First-principles data

r2SCAN predicts that Ce4CNH2 (space group P2/m) has a shortest Ce–N distance of 2.51 Å, a shortest Ce–C distance of 2.53 Å and a shortest Ce–H distance of 2.64 Å.

r2SCAN gives AsCrPd (space group P-62m) an interband ε2 at 3 eV of 12 and an interband ε2 at 5 eV of 7.0.

r²SCAN+rVV10 gives Ba2FeS3 (space group Pnma) a rate of change of the band gap with pressure of -13.4 meV/GPa, a theoretical volumetric deformation potential of the energy gap of 0.68 eV, a theoretical aV (lowest direct gap) of 0.57 eV, a logarithmic volume derivative of the magnetic moment of 0.16 and a bulk modulus of 50.5 GPa.

r²SCAN+rVV10 gives AlCdCl6Na (space group P312) a mh (∥ ab) of 4.7 m_e and a m*h,∥c of 9.4 m_e.

r2SCAN predicts that AuHfRh (space group P4/nmm) has a ΔEf of -0.73 eV/atom.

r²SCAN+U gives Sr3Co2CmO8 (space group Cm) an electronic density of states N(EF) with SO coupling of 0.08 per eV per atom.

HSE06 gives AgF7Rb3 (space group P4/mbm) a theoretical band gap of 1.24 eV.

r²SCAN+U gives Br7Ce2Na2 (space group Imm2) a n(Ce 5d) per atom summed over filled states of 1.6, a n(Ce 4f) per atom summed over filled states of 1.3, a Ce 4f-band center vs. VBM (occupied states) of -1.18 eV, a n(Br 4p) per atom summed over filled states of 5.5 and a Br 4p-band center vs. VBM (occupied states) of -4.50 eV.

r²SCAN+U predicts that Ga4Mn2O9 (space group C2/c) has a Vzz(Mn) of -5.61 ×10²¹ V/m², an EFG asymmetry parameter η at the Mn site of 0.50, a magnitude of e²qQ/h at the Mn site of 44.7 MHz and a highest nuclear quadrupole resonance frequency of manganese of 12.8 MHz.

HSE06 predicts that Bi3CeRb3S8 (space group R-3m) has a theoretical direct gap Eg^dir of 2.19 eV, a theoretical band gap with SOC of 1.94 eV and a theoretical minimum direct band gap with spin-orbit coupling of 2.05 eV.

r2SCAN gives As3N4U4 (space group Amm2) a mean atomic volume of 17.5 A^3/atom.

r²SCAN+rVV10 shifted to the HSE06 gap predicts that C8H20F6N4O6PRh2 (space group P-1) has a RI at 589 nm (vibration direction 40° from a) of 1.67, a n at 589 nm along the indicatrix axis 32° from the crystallographic c axis of 1.71 and a refractive index n at 34° from [010] (λ = 589 nm) of 2.01.

r2SCAN gives CrO6Rh2 (space group P-31m) a N_3d(EF) of Cr in states/(eV·Cr atom) of 0.52, a N_4d(EF) of Rh in states/(eV·Rh atom) of 0.49 and a N_2p(EF) of O in states/(eV·O atom) of 0.26.

r2SCAN predicts that GaIrNbRh (space group I-4m2) has a C_abs/V of a small sphere in water (400–700 nm) of 7.4 μm²/μm³ and a C_abs/V of a small sphere in water (700–1350 nm) of 3.4 μm²/μm³.

r2SCAN predicts that SrMg2Zn (space group P4/nmm) has a shortest Mg–Zn distance of 2.87 Å and a shortest Sr–Zn distance of 3.26 Å.

r²SCAN+rVV10 predicts that Bi2Ca3InN (space group Immm) has a Vzz(In) of -9.68 ×10²¹ V/m², an EFG asymmetry parameter η at the In site of 0.01, a magnitude of e²qQ/h at the In site of 181 MHz, a highest nuclear quadrupole resonance frequency of indium of 30.1 MHz, a Vzz(Bi) of -42.4 ×10²¹ V/m² and an EFG asymmetry parameter η at the Bi site of 0.45.